Calculated properties

## Al18AsN17 in Fmm2
r2SCAN results
formation energy per atom: -1.46 eV atom⁻¹

## Ac1 N3 W1 in R3c, rhombohedral
HSE06 results
calculated E_g: 1.85 eV

## K2 O10 Ti5 in Cmcm, orthorhombic
SCAN results
formation energy per atom: -3.10 eV atom⁻¹

## kesterite Cu2ZnSiTe4
r²SCAN+rVV10 results
volume per atom: 26.2 Å³ per atom

## Ba3 Bi1 Ge3 K1 O14 Zn2 in P2_1, monoclinic
r2SCAN results
formation energy per atom: -2.07 eV atom⁻¹

## Be4 Sc1 Te6 in P-3m1, trigonal
r2SCAN results
magnetic moment per atom: 0.00 Bohr magnetons per atom

## LaYI2Cl4 in R32
HSE06 results
magnetic moment per atom: 0.00 Bohr magnetons per atom

## Cs2Sb3As3Te in P-1
r²SCAN+rVV10 results
theoretical density: 4.40 g/cm³
energy relative to the most stable decomposition products: 111 meV per atom
cohesive energy (E_coh): 2.73 eV atom⁻¹

## Nb12SnSi5C6 in P-62m, (0001) surface
r2SCAN results
surface energy γ: 1.87 J/m²

## In1 Ir1 Mg1 O8 Te1 Zn1 (100) surface in P2_1, monoclinic
r2SCAN results
ionization potential: 5.45 eV

## Sc5 Se4 Te4 (100) surface in C2/m, monoclinic
r²SCAN+rVV10 results
surface energy γ: 0.54 J/m²

## B12 Ir12 Na1 Sr4 in F222, orthorhombic, neutral Sr monovacancy
r2SCAN results
total magnetic moment change ΔM upon vacancy formation: 0.00 μB

## orthorhombic SrPbO3 in Pnma, orthorhombic
the study of doping limits (r²SCAN, against HSE06's band edges) results
Fermi-level limit for hole doping, measured upward from the top of the valence band: 1.07 eV
n-type Fermi-level pinning position below the conduction band edge: -1.23 eV

## In14 N9 in I-4m2, tetragonal
r²SCAN+rVV10 results
energy relative to the most stable decomposition products: 38 meV per atom
N(E_F): 0.11 per eV per atom

## BaAgTeF in P4/mmm
G0W0@r²SCAN (with r²SCAN's spin-orbit coupling added) results
smallest direct bandgap in single-shot GW (G₀W₀) with spin–orbit effects: 1.73 eV
calculated G₀W₀+SOC gap difference E_g(direct) − E_g(fundamental): 0.00 eV

## S21 Ti20 in Pmm2, orthorhombic
r²SCAN+rVV10 results
theoretical density: 4.41 g/cm³
energy relative to the most stable decomposition products: 31 meV per atom
cohesive energy (E_coh): 5.64 eV atom⁻¹
N(E_F): 0.14 per eV per atom

## B4 Ga2 Ti1 W2 in Immm, orthorhombic
r2SCAN results
magnetic moment per atom: 0.00 Bohr magnetons per atom

## O4 Sb1 V1 in P2_1/m, monoclinic
r²SCAN+D4 results
formation energy per atom: -2.10 eV atom⁻¹

## spinel GaV2O4
PBEsol results
theoretical density: 5.48 g/cm³
energy relative to the most stable decomposition products: 71 meV per atom
N(E_F): 0.45 per eV per atom

## Ir3 Ni2 Zn3 (104) surface in P4/mmm, tetragonal, slab: large
r2SCAN results
ΔE_ads(H2O) at the r²SCAN level: -0.54 eV
ΔE_ad(H2O) − ΔE_ad(NH3) from DFT with r²SCAN: 0.59 eV

## beta-RbNdMo2O8
r²SCAN+rVV10 results
remark: 4f moments left out
magnetic moment per atom: 0.00 Bohr magnetons per atom

## C40 NbGe2, H at an interstitial site
revTPSS results
M_tot(host cell + one H atom) − M_tot(host cell): 0.00 μB

## Al4 Be15 O21 in Cm, monoclinic
HSE06 results
calculated E_g: 8.77 eV

## B8 Ba1 Ir1 La3 Ru7 in P-1, triclinic
r2SCAN results
theoretical density: 8.33 g/cm³
energy relative to the most stable decomposition products: 23 meV per atom
cohesive energy (E_coh): 6.28 eV atom⁻¹
N(E_F): 0.38 per eV per atom

## N6 Sc1 Ti4 in Cmcm, orthorhombic
r2SCAN results
volume per atom: 10.1 Å³ per atom

## Cd2 Re2 Ta1 Ti4 W1 in P4mm, tetragonal
r²SCAN+rVV10 results
theoretical density: 11.49 g/cm³
energy relative to the most stable decomposition products: 56 meV per atom
cohesive energy (E_coh): 5.71 eV atom⁻¹
N(E_F): 0.71 per eV per atom

## As5 O12 Y3 in R3, rhombohedral, substitutional N impurity at the O site
the study of a defect in DD-RSH-CAM (on r²SCAN's structures) results
donor level below the CBM (DD-RSH-CAM): 3.88 eV
DD-RSH-CAM acceptor transition level of the defect relative to the valence band maximum: 2.05 eV
DD-RSH-CAM depth of the defect's deepest level from the nearer band edge: 2.05 eV

## Nb2 O5 in C2/m, monoclinic
r²SCAN+rVV10 results
formation energy per atom: -2.89 eV atom⁻¹
measured: Nb2 O5 (phase not stated): formation enthalpy -1901.6 kJ/mol (298 K)

## C18 Cu1 N18 O18 Rb17 in C2, monoclinic
r2SCAN results
self-trapping energy E_ST of a hole: 1.75 eV
self-trapped hole level depth: 3.39 eV

## C8 Cs1 in Cmmm, orthorhombic
r2SCAN results
magnetic moment per atom: 0.00 Bohr magnetons per atom

## Au2 Cr3 Ir2 in I4/mmm, tetragonal
r2SCAN results
formation energy per atom: -0.15 eV atom⁻¹

## Ga3 Pt2 (01-14) surface in P-3m1, trigonal
r2SCAN results
surface energy γ: 0.91 J/m²